Calculated properties

[PBEsol on r2SCAN+rVV10 geometries] freestanding (011)-oriented HfO2 thin film 8 cation layers thick, cut from the ferroelectric orthorhombic Pca2_1 phase, polar c axis, +1.5% in-plane biaxial strain, unpassivated (remark: not checked against measurements; includes the effect of the field from its faces' net charge; it may have no barrier to the lower form; only metastable): slab excess energy over the equally strained bulk, divided by the combined area of both faces = 1.695 J/m^2, total energy referenced to the zero-strain bulk monoclinic phase (space group P21/c) = 582.9 meV per cation